Calculated properties

Compound; Space group; System; Functional; Result
Fe₃NiSi₂ (010); Amm2; 5.8 Å slab; PET-OMat-S (machine-learned potential); surface energy 1.52 J/m2
Ag₂AlInO₁₆W₄; P2; -; r2SCAN; energy of mixing from AgInW2O8 and AgAlW2O8 in the P2/c structure 13.53 meV/atom